DFT results

[DFT (r2SCAN)] (10-14)-oriented Sc3Fe8Al surface [R3m, No. 160]: surface energy = 2.12 J/m2
[a hydrogen-like model (on r2SCAN's band mass)] Sc2Se2S [C2/m, No. 12], interstitial Cd (Cd_{i}) (remark: a hydrogen-like estimate): defect's donor level, below the conduction-band bottom = 0.01 eV, defect's deepest level, from the nearer band edge = 0.05 eV
[DFT (r2SCAN)] Zn2BeO3 [Cmc21]: electronic permittivity by r2SCAN = 3.71
[DFT (r2SCAN)] Mg3SeS2 [P-3m1, No. 164]: volume = 18.5 Å³/atom